Computed values

| formula | case | functional | d(H–Ge) at the TS (bond formed) [Å] | d(N–Ge) at the TS (bond formed) [Å] | transition-state interatomic distance of the H–N bond broken in the reaction [Å] | lower bound on the magnitude of the imaginary frequency at the transition state [cm⁻¹] |
|---|---|---|---|---|---|---|
| bare Ge(100), with buckled dimers (p(2×2)) | reaction N2H4 → NHNH2* + H* (dissociative adsorption), 1.28 nm² cell | r²SCAN+rVV10 | 1.70 | 1.95 | 1.65 | 915 |